Computed values

According to r2SCAN+rVV10, Mg2NiO3 (space group No. 164) has a maximum local spin moment of 1.666 μB.
According to DFT-PBEsol, Fe substituting for Co in CoNi3Cu4 (space group P-4m2) (1 in 4) has a density of states N(E) averaged over approximately E_F ± 0.4 eV of 0.997 states/eV per atom, a spin polarization near the Fermi level of -51.12 %, a cell spin magnetic moment of 12.21 μB and a maximum local spin moment of 2.822 μB.
According to DFT-PBEsol, Ba2PtAl (space group No. 160) (remark: doubtful) has a mean carrier speed at the Fermi energy of 2.561 10⁵ m/s.
According to DFT-PBEsol, the (001) surface of Y2Al (space group Pnma) (4.7 Å film) has an average nearest-neighbor distance ⟨d_NN⟩ of 2.980 Å, an extent of the slab's atomic coordinates along the surface normal of 3.457 Å and a minimum nearest-neighbour distance of 2.884 Å.
At the DFT (r2SCAN) level, NbW3 (space group No. 71) shows a ρ of 16.38 g/cm^3, an average nearest-neighbor distance ⟨d_NN⟩ of 2.752 Å, a unit cell dimension a of 3.194 Å, a lattice constant b of 4.521 Å, a unit-cell edge length c of 18.10 Å and an average distance between W and its 8 nearest neighbours of 2.767 Å.
At the hybrid DFT (HSE06) level, Se substituting for Cl in Rb2AuCl (space group R-3m) (1 in 7) (remark: doubtful: two programs disagree under PBEsol) shows a maximum local spin moment of 0.836 μB.
According to DFT-PBEsol, the (110) surface of WPt5Zn4 (space group P4/mmm) (5.9 Å film) has a density of states N(E) averaged over approximately E_F ± 0.2 eV of 0.456 states/eV per atom.
At the DFT (r2SCAN) level, Sc4Co6InGa (space group No. 164) (remark: doubtful: it relaxed to a cell whose proportions differ from the given one's by over 8%) shows a net spin moment of 0.64 μB per atom.
According to DFT (LDA), a neutral strontium-site vacancy in Sr2NiTeO6 (space group No. 87) (30-atom cell) (remark: not the ground state; doubtful: the moment doesn't fit the electron count, so bands are partly filled on this k-mesh) has a cell spin magnetic moment of 7.431 μB and a maximum local spin moment of 1.670 μB.
At the PET-OMat-S (machine-learned potential) level, the orthorhombic chromium monoboride(100) surface (7.2 Å film) shows a surface energy γ of 3.92 J m-2.
At the OFR2 level, Hg4Pd5 (space group I4/mmm) shows a density of states N(E) averaged over approximately E_F ± 0.4 eV of 0.466 states/eV per atom.
According to DFT-PBEsol, a neutral O vacancy (3-fold site) in NaInGe2O6 (space group C2/c) (40-atom cell) has a calculated widest DOS gap near the Fermi level E_F of 2.221 eV and a calculated gap between the highest occupied and lowest unoccupied levels of 2.221 eV.
According to hybrid DFT (HSE06), Fe4Sb4SeS3 (space group No. 1) has an E_f of -0.02 eV/atom.
At the DFT (LDA) level, Pt4Cu3Al3 (space group P1) shows a density of states N(E) averaged over approximately E_F ± 0.4 eV of 0.392 states/eV per atom.
According to vdW-DF2, Ta2AlO6 (space group No. 136) has a calculated band gap of 0.00 eV.
According to vdW-DF-cx, Cs2NbCl4Br2 (space group I4/mmm) has an average volume per atom of 29.6 Å3/atom.
At the HSEsol level, the Ti7Ni3(10-10) surface (space group No. 186) (13.5 Å film) shows a calculated band gap of 0.00 eV.
At the WC level, CaZrSi2O7 (space group C2) (remark: doubtful: it includes the strain energy of another functional's geometry) shows an E_f of -3.13 eV/atom.
According to DFT-PBEsol, the (010) surface of Zr2CoS4 (space group Cm) (7.2 Å film) has a WF of 4.53 eV.
At the DFT (r2SCAN) level, a neutral hafnium-site vacancy (site 6 of 7) in Hf7TaC6N2 (space group No. 8) (48-atom cell) shows a density of states N(E) averaged over approximately E_F ± 0.4 eV of 0.181 states/eV per atom.
According to PET-OMat-S (machine-learned potential), a neutral Se vacancy (site 1 of 3) in Y6BiSe5 (space group C2/m) (36-atom cell, from the pure elements) has a ΔE_f of 3.73 eV.
At the TASK level, the (010) surface of MgCd2O3 (space group Cc) (15.6 Å film) shows a calculated lowest direct bandgap of 2.139 eV.
According to PET-OMat-S (machine-learned potential), a neutral zinc-site vacancy (site 2 of 3) in CaAg2Zn9 (space group No. 12) (36-atom cell, from the pure elements) has a ΔE_f of 0.50 eV.
At the SevenNet-0 (machine-learned potential) level, Pd4Ni (space group No. 139) shows a min. optical phonon freq. at Γ (imag. as negative) of 77.84 cm-1.
At the DFT-PBEsol level, the LiRaFeF6(11-20) surface (space group No. 149) (10.6 Å film) shows a maximum local spin moment of 4.031 μB.
According to DFT (LDA), V5InBC (space group No. 44) has a density of states N(E) averaged over approximately E_F ± 0.4 eV of 0.657 states/eV per atom.
At the SG4 level, tellurium substituting for arsenic in Bi4As2S3 (space group No. 164) (1 in 8) (remark: doubtful: it includes the strain energy of another functional's geometry) shows an energy of substitution of 0.12 eV.
According to DFT-PBEsol, BaCu2GaS4 (space group I-42m) has an average volume per atom of 20.3 Å3/atom.
According to HISS, the BaSr2Ag6(10-10) surface (space group No. 191) (21.4 Å film) has a density of states N(E) averaged over approximately E_F ± 0.2 eV of 0.325 states/eV per atom.
At the OFR2 level, La6NbO12 (space group No. 148) shows a density of states N(E) averaged over approximately E_F ± 0.4 eV of 0.882 states/eV per atom.
At the hybrid DFT (HSE06) level, Zr2BTe (space group No. 194) (remark: doubtful: it includes the strain energy of another functional's geometry) shows an E_f of -0.98 eV/atom.
According to HISS, the YPt2GaGe(100) surface (space group No. 129) (6.2 Å film) has a density of states N(E) averaged over approximately E_F ± 0.2 eV of 0.405 states/eV per atom.